Computed values

Calculations on AuPtTi (space group P4/nmm) with PET-OMat-S (machine-learned potential) yield a lowest Γ-point phonon frequency excluding acoustic modes (imaginary reported as negative) of 61.36 cm⁻¹.